Computed values

We ran DFT-LDA on a neutral Si-on-Sn antisite (next to 1 Si and 3 Sn) in Sn2GeSi (space group P63mc) (32-atom cell, from the pure elements) (remark: doubtful: it includes the strain energy of another functional's geometry) and found that its formation energy is 0.06 eV.
We ran r2SCAN+D4 on neutral O at an interstitial site in RbLiSiF6 (space group P312) (27 atoms per supercell, pure elements as reference) and found that its formation energy is 2.61 eV.
When a neutral S-on-Pt antisite in TiPtS4 (space group P-3m1) (36 atoms per supercell, pure elements as reference) is calculated with rev-vdW-DF2 (remark: doubtful: it includes the strain energy of another functional's geometry), the formation energy is 1.99 eV.
When a neutral Cr interstitial in TaCr3S8 (space group R-3m) (24-atom cell, from the pure elements) is calculated with BEEF-vdW (remark: doubtful: it includes the strain energy of another functional's geometry), the formation energy is -1.59 eV.